{"compound": "orthorhombic Ag5Ni3", "space_group": "Amm2", "method": "DFT-PBEsol", "density of states within about 0.2 eV of the Fermi energy [states/eV per atom]": 0.826, "spin polarization around the Fermi energy [%]": -50.56, "max. atomic spin moment m_s [μ_B]": 0.503}
{"compound": "Sc4Pd5In", "space_group": "P4/mmm", "method": "AM05", "density of states within about 0.2 eV of the Fermi energy [states/eV per atom]": 0.638}